MoSi$_2$Ta$_3$ (Cmmm, orthorhombic); HSE06; formation energy -0.29 eV/atom